TlMnF3 (Pm-3m), -1% uniaxial strain along [001]
functional: LDA+U
net magnetization: 0.00 μ_B/atom